First-principles data

| Compound | Space group | Case | Theory | Remark | Result |
|---|---|---|---|---|---|
| cristobalite-like germanium diselenide | I-42d | palladium interstitial defect | r²SCAN+rVV10 | the spin is unsure; a lower state may be missing | number of unpaired spins in charge state +2 0.0; number of unpaired spins in charge state +1 1; number of unpaired spins in charge state 0 0.0; Pd local moment for q = +1 (PAW sphere) 0.51 μB |
| Ga dangling bond (backed by three N) after O addition, near the interface of Si3N4 on the polar faces of GaN | - | Si3N4/GaN interface 1, gallium-polar (0001) orientation of the GaN, 0.6 Å into the GaN | HSE06 | one site in one model; a metastable level; a lower structure may be missing; the passivant also bonds to other atoms; the defect moves or rebonds away from this site; this method missed its lab check | ε(+1/0) − E_VBM, GaN 1.51 eV |
| lone Mo adatom on 1.5% biaxially compressed Au(111) | - | - | r²SCAN+rVV10 | the adatom is metastable, as it's lower once it enters or rearranges the surface | d(ad–Au), shortest, most stable site 2.73 angstrom; perpendicular height over the clean surface's highest atom, in the most favorable site 2.12 angstrom; Bader charge at the most stable site 0.69 e; magnitude of the Hirshfeld atomic spin population N↑ − N↓ of the adatom at the minimum-energy site 4.22 μB |
| alpha-quartz SiO2 | P3221 | Sn on Si's site next to interstitial H, net spin 0 μB at charge +1 and 1 μB at charge 0 | HISS | this method missed its lab check | donor level (+1/0) above Ev 5.11 eV; donor level (+1/0) below Ec 3.87 eV |
| reaction of PtCl2(CO)2 with CH3SH to form Pt(CH3S)Cl(CO)2 and HCl in the gas phase | - | - | ωB97X-D3(BJ) | - | length of the reacting Pt–Cl bond in the first reactant 2.28 angstrom; BO_Mayer(Pt–Cl) of the reacting bond in reactant 1 0.81; Hirshfeld atomic charge on platinum in reactant 1 0.33 e; reacting H-S bond distance in reactant 2 1.34 angstrom; Mayer bond order of the reacting H-S bond in the second reactant 0.98 |
| parallel bilayer of MgBr2 along the sliding pathway from AbC/AbC to AbC/BcA stacking | - | stacking notation starts at the bottom, capitals mark anions | rev-vdW-DF2 | not checked against measurements; sensitive to the choice of valence shells | Eb in AbC AbC stacking 12.58 meV Å⁻²; Eb for sliding from AbC AbC stacking 11.97 meV per unit cell; sliding barrier per area out of AbC AbC stacking 0.941 meV Å⁻²; interlayer slip barrier from AbC BcA stacking 9.52 meV per unit cell; peak shear stress τ_max, sliding from the AbC AbC stacking 209 MPa |
| amorphous Si3N4 with 4.3 NH2/nm² and 4.3 NH/nm² | - | band of the symmetric N-H stretch of hydrogen-bonded NH2 bonded to Si (mixed with the antisymmetric N-H stretch of weakly hydrogen-bonded NH2 bonded to Si; one mode per cell) at the reacting site before the step N-H* + HfCl4 → N-HfCl3* + HCl, 1.2 nm² surface cell | r²SCAN+rVV10 | not checked against measurements; one small patch, and a learned potential made the glass | out-of-plane IR intensity per cell 0.2 km/mol |
| 4H-silicon carbide | P63mc | nitrogen interstitial defect, 4H polytype, charge state -1 | PBEsol | from a small supercell, whose images affect the defect strongly | on-site IFC of N (softest axis) 5.3 eV/Å²; on-site force constant of N along the intermediate principal axis 22.2 eV/Å²; on-site force constant of N along the stiffest direction 58.4 eV/Å² |
| the aqueous cleavage of the Ti-O bond of Ti(OH)2F-OTi(OH)3 (a cluster model of TiO2) by H2O2 (keeping its O-O bond) | - | 3 further explicit waters, etchant at 1 mol/L, a path on which the metal first binds the new group | r²SCAN-D4/SMD//B3LYP-D4 | this method missed its lab check; the metal has fewer neighbors than in many solids, so may react far more easily than its film; the metal may hold too few waters; ωB97M-V's barriers on metals are below measured ones; forms with a further bridge, which can be much lower, were left out | log₁₀(k_TST/s⁻¹) per bond (25 °C, [etchant] = 1 M) 5.3 |
| CH3 on Al/Sc-terminated Al3Sc(111) in the presence of preadsorbed chlorine (8.6 × 10¹⁴ atoms/cm²) | - | supercell area of 1.16 nm² | rev-vdW-DF2 | - | shortest C–Al bond length between adsorbate and surface 2.09 angstrom; shortest C–Sc bond length between adsorbate and surface 2.52 angstrom; max. C-H bond length (adsorbate) 1.11 angstrom |
| amorphous oxide of In and Zn in the atomic ratio 1:1 | - | Zn atom (bonded to 4 O; 3.49 Å from the defect) at interstitial H (charge +1; as a hydroxyl; nearest metals In at 2.4 Å, Zn at 2.4 Å, In at 2.7 Å, Zn at 2.7 Å and In at 2.7 Å) | r2SCAN | not checked against measurements; a learned potential made the glass; without the cell's charged background, about 0.2 eV higher per unit of positive charge; with the core hole its sign may differ | initial-state Zn 1s core-level shift (CLS) from the mean Zn binding energy in the defect-free film -0.15 eV; defect-induced initial-state shift in the Zn 1s binding energy of the same atom 0.07 eV |
| a free-standing (001) film of 6 cation layers cut from polar orthorhombic (Pca21) Hf0.5Zr0.5O2 | - | polar axis c, Hf and Zr in alternate planes, 1×2 cell, with 2 × (OH⁻ added on the positive face and H⁺ added on the negative face), doped with 2 Nd for Hf and 1 O vacancy per 53 Å² cell, dopants in the middle layers | r²SCAN on r²SCAN+rVV10 geometries | not checked against measurements; the doped film is only metastable; includes a rearrangement of a face; sensitive to the arrangement of H; its sign can depend on which middle layer the dopants took | vacuum-level step change ΔΔE_vac (doped minus undoped, positive minus negative side of the polarisation) -1.17 eV |
| CoCp(CO)2 adsorbed on bare NiSi(010), in the setting Pnma, whose b is the shortest axis | - | adsorbed as the whole molecule, 0.89 per square nanometre | r²SCAN+rVV10 | partly dissociated, with a bond stretched by over 18%; the thin slab distorts; the surface is metastable, as it has a lower form | total Bader charge summed over the adsorbate atoms, net of nuclear charge -2.11 e; change in surface work function due to the adsorbate -0.18 eV |
| a single Al adatom on monolayer MoS2 under 3% of biaxial tension | - | - | HSE06//r²SCAN+rVV10 | the same calculation in r2SCAN+rVV10 missed its lab check on barriers; the program warned about an electronic state; may depend on the cell and k-mesh | Ed (hopping, easiest direction) 0.267 eV |
| amorphous In-Ga-Zn oxide (In:Ga:Zn = 2:1:3) | - | O atom (neighbours Zn at 1.94 Å (which has 4 O), Zn at 2.03 Å (4 O), In at 2.10 Å (6 O), Zn at 2.13 Å (4 O)), defect-free, quenched sample 2, 1 eV broadening, energy scale calibrated to ZnO's measured peak | LAK with a full core hole on r²SCAN geometries | such values missed their lab check; a learned potential made the glass | onset energy of the oxygen K-edge NEXAFS spectrum at the 0.25 Mb level 531.83 eV; spectral centroid Ec of the oxygen K-edge absorption in the range 528 to 548 eV 538.27 eV; O K-edge XAS peak position (1st of 2 peaks) 535.0 eV; O K-edge photoabsorption peak location (no. 2 of 2) 542.6 eV |
| diamond cubic Si | Fd-3m | Bi on Si's site next to In on Si's site, charge 0, atom: In with 3 Si at 2.49 Å and 1 Bi at 2.79 Å, part of the defect | HSE06 ΔSCF on r²SCAN geometries | such values missed their lab check, which had only other elements; one k-point can split like atoms by about 0.3 eV | In 3d core-level binding energy shift relative to substitutional In on the Si site in charge state -1 0.64 eV |
| AlN(10-10) with OH and H coadsorbed one per site on all first-layer Al and N atoms respectively | - | band of the symmetric N-C stretch of CH3 bonded to N (mixed with the rock of CH3 bonded to N; 3 modes per cell) at the reacting site after the step O-H* + Hf(NMe2)4 → O-Hf(NMe2)3* + HNMe2, 0.9 nm² surface cell | rev-vdW-DF2 | the product may have lower forms | intensity-weighted centroid of the harmonic frequencies 944 cm⁻¹ |
| Al(C2H5)2F/RuAl(110) with mixed Al/Ru termination | - | - | rev-vdW-DF2 | this method missed its lab check on binding energies | ΔG_ads (harmonic approximation, 200 °C, 10 Pa) -0.59 eV; ΔG_ads (harmonic approximation, 300 °C, 10 Pa) -0.29 eV; ΔG_ads (harmonic approximation, 400 °C, 10 Pa) 0.01 eV |
| O vacancy with 2 N in place of 2 O beside it near the interface of Al2O3 on As-terminated In0.5Ga0.5As(001) | - | a-Al2O3 region, 1.0 Å from interface 1 (top face of As-terminated In0.5Ga0.5As(001) facing Al2O3) | r2SCAN | one site in one model; a metastable level in HSE06; the glass itself may hold the carrier; includes a wider rearrangement of the stack; the same calculation in HSE06 missed its lab check | ε(-1/-2) − E_VBM, In0.5Ga0.5As 0.06 eV |
| layered hexagonal (held flat) AlN with Mg on 25% of the cation sites and Zr on 25% of the cation sites, with the dopants filling whole columns along c | - | fully relaxed Al24Mg12Zr12N48 supercell | LDA | not checked against measurements | a 3.440 angstrom; c 4.383 angstrom |
| amorphous In-Ga-Zn oxide (In:Ga:Zn = 1:1:4) | - | O atom (bonded to 1 Ga and 3 Zn; 3.28 Å from the defect) at interstitial H (charge -1; as H on metal; nearest metals Zn at 1.7 Å, In at 2.0 Å, Zn at 2.8 Å, In at 3.3 Å and Zn at 3.4 Å) | r2SCAN | not checked against measurements; a learned potential made the glass; usually not the lowest form at this charge; without the cell's charged background, about 0.2 eV higher per unit of positive charge; with the core hole its sign may differ | initial-state O 1s core-level shift (CLS) from the mean O binding energy in the defect-free film 0.29 eV; defect-induced initial-state shift in the O 1s binding energy of the same atom -0.02 eV |
| aminated m-HfO2(001) (3.8 μ-NH2 nm⁻², 3.8 μ-OH nm⁻²) | - | C atom (bonded to O and 2 C, and to N of the surface) of intact adsorbed hexafluoroacetylacetone (enol), adsorbed at a surface density of 0.95 × 10¹⁴ per cm² | r²SCAN ΔSCF on r²SCAN+rVV10 geometries | not checked against measurements; the surface is metastable, as it has a lower form; at best metastable, as a reacted form is lower; a bond of the surface opens | C 1s BE shift from the C site in an isolated Hhfac molecule coordinated to O and 2 C (adjacent non-hydrogen atoms at 1.23, 1.43 and 1.54 Å) -2.08 eV; initial-state part of the C 1s shift (relative to C bonded to O and 2 C in gaseous Hhfac, 1.23, 1.43 and 1.54 Å from its heavy neighbours) -0.92 eV; final-state (screening) part of the C 1s shift (relative to C bonded to O and 2 C in gaseous Hhfac, 1.23, 1.43 and 1.54 Å from its heavy neighbours) -1.16 eV |
| gas-phase ligand exchange between GaH2(CH3) and AlH3 to form GaH3 and AlH2(CH3) | - | - | transition-state theory with Eckart tunneling on PW6B95-D3(BJ)//ωB97X-D3(BJ) | not checked against measurements; overstated, as the saddle lies below the reactants; the pair may be trapped as a complex | base-10 logarithm of the limiting high-pressure rate constant k∞ in cm³ molecule⁻¹ s⁻¹ at 100 °C -9.3; base-10 logarithm of the limiting high-pressure rate constant k∞ in cm³ molecule⁻¹ s⁻¹ at 200 °C -9.4; base-10 logarithm of the limiting high-pressure rate constant k∞ in cm³ molecule⁻¹ s⁻¹ at 300 °C -9.7; base-10 logarithm of the limiting high-pressure rate constant k∞ in cm³ molecule⁻¹ s⁻¹ at 400 °C -10.1 |
| polar orthorhombic (Pca21) ZrO2 with La on 6.25% of the cation sites and compensating vacancies on 1.56% of the O sites | - | (111) film at -3% biaxial strain, one quasi-random Zr30La2O63 cell, lowest unconstrained path found for polarization reversal in 32 formula units | r²SCAN+rVV10 | - | transition-state cell volume normalised by the number of cation sites 33.50 Å3; theoretical energy gap (at the transition state) 3.46 eV |
| α-Ga2O3:Ta (R-3c) with 1.56% of Ga replaced by Ta (6.5 × 10^20 cm^-3) | - | periodic array of neutral dopants, undoped r2SCAN lattice, site symmetry 1, no SOC | TASK on r²SCAN geometries | not checked against measurements; another form is close in energy, and other methods may prefer it; dopant states pin the Fermi level, so the carrier count is an estimate | theoretical majority-spin in-gap impurity band centroid above the valence band edge 4.31 eV; theoretical E_min − E_VBM for the majority-spin impurity band in the gap 4.31 eV; theoretical upper limit of the majority-spin band of impurity gap states above the valence-band maximum (VBM) 4.31 eV; electron occupancy of the in-gap impurity band in the majority-spin channel 100 %; Ta contribution to the majority-spin impurity band in the band gap 78 %; fraction of the majority-spin in-gap impurity band localized on the nearest neighbors of Ta 12 % |
| gas-phase dissociative ionization e⁻ + HfMe(NMe2) → HfMe + NMe2⁺ (rearranged) + 2 e⁻ | - | - | B2GP-PLYP-D3(BJ)//ωB97X-D3(BJ) | not checked against measurements; the spin-orbit correction may lower a closed shell slightly too much | 0 K thermochemical threshold energy 9.85 eV |
| H_i in a-In-Sn-Zn-O (In:Sn:Zn = 1:1:1) | - | - | HSE06 | a learned potential made the glass; not checked against measurements; only 5 of 18 sites gave a value; a larger cell would probably lower r2SCAN's barrier at some sites | standard deviation among sites of the lowest single-hop barrier for hydrogen hopping from a metal to a hydroxyl, charge state -1 0.27 eV |
| ScCp3 adsorbed on Sc/Si-terminated ScSi(010) (axes c < a < b) | - | - | rev-vdW-DF2 | this method missed its lab check; an adsorbate's ring lies on the surface, and has nearly left its metal | Ead (negative = bound) -1.96 eV |
| amorphous phase of In-Ga-Zn-O with 1:3:2 cation stoichiometry | - | O atom (bonded to 1 In, 1 Ga and 2 Zn at 1.83 to 2.16 Å), quenched, defect-free, sample ID 6 | HSE06 on r²SCAN geometries | such values missed their lab check; a learned potential made the glass | oxygen-17 quadrupolar coupling C_Q -2.54 MHz |
| amorphous Al2O3 on an amorphous InGaZn4O7 substrate | - | O vacancy with added H (charge +3; 3.7 Å into the amorphous Al2O3 from the interface; nearest its centre are H at 0.0 Å, O at 1.0 Å and O at 1.7 Å) in a stack | PBEsol on HSE06 geometries | atoms' shifts narrowly missed their lab check; one small model of the interface; includes a wider rearrangement of the stack; atoms move off their sites; the passivant doesn't stay bonded at the defect; a lower structure may be missing | initial-state Al 2p binding energy shift due to the defect, for a single atom 2.5 Å from the defect centre 0.66 eV; initial-state O 1s binding energy shift due to the defect, for a single atom 2.5 Å from the defect centre 0.54 eV; initial-state O 1s binding energy shift due to the defect, for a single atom 2.8 Å from the defect centre 0.60 eV; initial-state Al 2p binding energy shift due to the defect, for a single atom 3.0 Å from the defect centre 0.70 eV; initial-state O 1s binding energy shift due to the defect, for a single atom 3.2 Å from the defect centre 0.36 eV; defect-induced initial-state O 1s binding-energy shift for one atom 3.3 Å from the defect center (3rd highest value among 3 site types at that distance) 0.58 eV |
| sphalerite (zinc sulfide) | - | manganese interstitial defect | DD-RSH-CAM | a lower state may be missing; a further charge may be stable; this method missed its lab check | maximum stable charge state 2 e; lowest stable charge state 0.00 e |
| gas-phase silylation Ni(dmap)2 + Si2H6 → Ni(SiH3)(dmap) + SiH3OCH(CH2N(CH3)2)(CH3) | - | dmap: 1-dimethylamino-2-propoxide | PW6B95-D3(BJ)//ωB97X-D3(BJ) | not checked against measurements; the saddle lies below the separated products; spin-contaminated | enthalpic barrier at 298 K from infinitely separated reactants along the singlet reaction path 46.9 kJ mol⁻¹ |